Calculated properties

| formula | case | functional | remark | stable charge state across the 4H-SiC band gap [e] |
|---|---|---|---|---|
| a Si dangling bond (backed by three C) with added H near the interface of SiO2 on the polar faces of 4H-SiC (model 3) | 0.7 Å into the 4H-SiC from interface 1, the Si face, (0001), of 4H-SiC against SiO2 | hybrid DFT (HSE06) | one site in one model; shallow levels aren't counted; a lower structure may be missing | 0.00 |